Simulation summary

orthorhombic NiCoW₂ [Pmmm, No. 47], in the W₂PtNi lattice
functional: r2SCAN meta-GGA
average DOS within approximately ±0.2 eV of the Fermi level: 0.811 states/eV per atom
Fermi-surface average of v_F: 3.512 10⁵ m/s